DFT results

Task: estimate the ωB97M-V//r2SCAN+rVV10 result for NH₂ on Si₀.₅Ge₀.₅(100) whose Si–Ge dimers carry OH on Si and H on Ge, alternating sides along the row (coverage 0.82 per nm², reacted: NH3 (with H from the surface, unbound)) (remark: not checked against measurements; one random arrangement of the alloy; other products may be lower).
Answer: reactive adsorption energy from the gas (negative if exothermic) -2.26 eV

Q: What does rev-vdW-DF2 give for the decomposition of adsorbed SiF₂I to adsorbed SiFI and adsorbed F on the silicon-terminated (10-11) face of hexagonal MoSi₂?
A: The F-Si distance in the transition state (breaking bond) is 2.02 Å, the magnitude of the transition state's imaginary frequency (rigid slab) is 120 cm-1, the net Bader charge on the adsorbate in the transition state is -0.66 e and the zero-point correction to the forward barrier is -0.02 eV.

Q: What does GGA-PBEsol give for perovskite CaTiO3 ((001) film at 0% biaxial strain, space group Pnma, pseudocubic axes a ≤ b, single domain at 0 K and fixed strain) (remark: the same calculation in r2SCAN+rVV10 missed its lab check; a very soft mode makes the permittivity uncertain normal to the film; functionals disagree over twofold along one direction; r2SCAN+rVV10 overestimates undoped CaTiO3's permittivity)?
A: The mean static permittivity is 1100, the static permittivity normal to the film is 1360, the static permittivity along a is 890, the static permittivity along b is 1060 and the static permittivity along c is 1350.

Q: What does PBE0-D3(BJ) give for the gas-phase reaction BH2(NHtBu) → BH + tBuNH2?
A: The magnitude of the transition state's imaginary frequency is 1389 cm-1, the B-H distance in the transition state (breaking bond) is 1.503 Å, the B-N distance in the transition state (breaking bond) is 1.507 Å and the N-H distance in the transition state (forming bond) is 1.165 Å.

Q: What does ωB97M-V//ωB97X-D3(BJ) give for gaseous Ta(SH)3 (name: tris(sulfanyl)tantalum) (remark: not checked against measurements; a ground state's spin is unsure; the neutral has a lower form)?
A: The vertical ionization energy is 7.77 eV, the adiabatic ionization energy is 7.14 eV, the vertical electron affinity is 1.00 eV and the adiabatic electron affinity (the anion is rearranged) is 3.32 eV.

Q: What does HSE06 on r2SCAN geometries give for rhombohedral InGaZnO₄ (R3m) with H substituting for 6.25% of the O (3.1×10²¹ dopants per cm³) (crystal with Ga and Zn in separate layers, periodic array of neutral dopants, site beside 1 Ga and 3 Zn, at the undoped r2SCAN lattice, no spin-orbit coupling) (remark: not checked against measurements)?
A: The Fermi level above the conduction band edge (undoped host with as many electrons in rigid bands) is 2.006 eV and the density of states at the Fermi level (undoped host with as many electrons in rigid bands) is 3.2e+21 per eV per cm³.

Task: estimate the r²SCAN result for an O atom (bonded to 2 In, 1 Ga and 1 Zn; 2.06 Å from the defect) at an O vacancy holding one H (charge -1; as H on metal; the missing O was bonded to 2 In, 1 Ga and 1 Zn; nearest metals In at 1.6 Å, In at 2.0 Å, Zn at 2.2 Å, Ga at 3.3 Å and Ga at 3.4 Å) in InGaZnO₄ with an amorphous structure (remark: such values missed their lab check; a learned potential made the glass; metals trap two of the electrons, and in HSE06 such forms are almost never as stable as charge +1).
Answer: quadrupole coupling C_Q of ¹⁷O 1.85 MHz and field-gradient asymmetry η 0.40

Q: What does DD-RSH-CAM give for the point defect Sn_S in 2H-tungsten disulphide?
A: The zero phonon line (electron capture at charge 0) is 0.95 eV, the relaxation energy (electron capture at charge 0) is 0.14 eV, the mean phonon energy (electron capture at charge 0) is 22 meV, the lower bound on the Huang Rhys factor (electron capture at charge 0) is 6.6, the classical barrier to nonradiative capture (electron capture at charge 0) is 1.12 eV and the emission peak if radiative (electron capture at charge 0) is 0.81 eV.

Q: What does r2SCAN+rVV10 + SOC give for the Sn adatom defect in free-standing monolayer SnO (remark: such values missed their lab check)?
A: The transition level above valence band (0/-1) is 2.51 eV, the transition level below conduction band (0/-1) is 0.90 eV, the transition level relative to the vacuum level (0/-1) is -3.35 eV, the transition level above valence band (-1/-2) is 3.42 eV, the transition level below conduction band (-1/-2) is -0.01 eV and the transition level relative to the vacuum level (-1/-2) is -2.44 eV.

Q: What does r²SCAN give for an In atom (bonded to 6 O; 3.81 Å from the defect) at interstitial H (charge -1; as a hydroxyl; nearest metals Zn at 2.3 Å, Ga at 2.5 Å, In at 2.5 Å, Zn at 2.7 Å and Ga at 2.8 Å) in non-crystalline In–Ga–Zn oxide with [In]:[Ga]:[Zn] = 4:1:1 (remark: not checked against measurements; a learned potential made the glass; it may ionize in a larger cell; metals trap two of the electrons, and in HSE06 such forms are almost never as stable as charge +1; without the cell's charged background, about 0.2 eV higher per unit of positive charge; with the core hole its sign may differ)?
A: The initial-state In 1s binding-energy shift (relative to its element's mean in the defect-free film) is 0.56 eV and the initial-state In 1s binding-energy shift (relative to the same atom without the defect) is -0.01 eV.

Task: estimate the GGA-PBEsol result for the band of the Si-O stretch of OH bonded to Si (mixed with the bend of OH bonded to Si; motion of the slab's own bonds; 4 modes per cell) at the reacting site before the step O-H* + Ru(EtCp)(dmpd) → O-Ru(EtCp)* + Hdmpd (dmpd = 2,4-dimethylpentadienyl) on α-cristobalite SiO2(101) with 4.9 single silanols per nm² (1.6 nm² cell) (remark: not checked against measurements; rough, from few k-points).
Answer: infrared intensity (per cell, summed over both in-plane directions) 610 km/mol

Task: estimate the r²SCAN result for monoclinic (P21/c) ZrO2 with Y on 6.25% of the cation sites and Ta on 6.25% of the cation sites (clamped to the polar phase's (001) plane at -2% biaxial strain, in its own lowest orientation, one quasi-random Zr28Y2Ta2O64 cell) (remark: not checked against measurements).
Answer: mean static permittivity (at fixed strain) 19.4, static permittivity normal to the film (at fixed strain, with its long axis along the film's normal and its twofold axis in the film's plane) 16.3, mean optical permittivity 4.87, lowest principal static permittivity (at fixed strain) 16.1, middle principal static permittivity (at fixed strain) 20.8 and highest principal static permittivity (at fixed strain) 21.5

Q: What does DD-r2SCAN give for the point defect La_Hf in monoclinic hafnium dioxide (net spin 1 μB at charge 0 and 0 μB at charge -1) (remark: the host also self-traps holes; from an extrapolated curve; such barriers missed their lab check, and real ones can be far lower)?
A: The classical capture barrier from the configuration-coordinate curves (hole capture at charge -1) is 0.00 eV and the Marcus capture barrier (hole capture at charge -1) is 0.01 eV.

Task: estimate the HSE result for the (Al_Si–Hᵢ) defect complex in beta-trisilicon tetranitride (charge -1, spin 1/2, about Cs symmetry, nucleus: N with 3 Si at 1.73 to 1.75 Å, 2.46 Å from the atom with the most spin) (remark: this charge is never the stable one).
Answer: net p spin on the atom (in its PAW sphere) 0.029 electrons

Task: estimate the ωB97M-V//ωB97X-D3(BJ) result for gaseous Mo(CO)4(NMe3) (name: tetracarbonyl(trimethylamine)molybdenum) (remark: not checked against measurements).
Answer: vertical ionization energy 7.24 eV, vertical electron affinity 0.69 eV, adiabatic electron affinity 0.97 eV and anion vertical detachment energy 1.32 eV

Task: estimate the B2GP-PLYP-D3(BJ)//ωB97X-D3(BJ) result for gaseous GaH(NH3) (name: amminehydridogallium) (remark: not checked against measurements; the ion is at best metastable; a dipole-bound anion wouldn't show in this basis).
Answer: adiabatic electron affinity (the anion is in loosely held pieces) -0.13 eV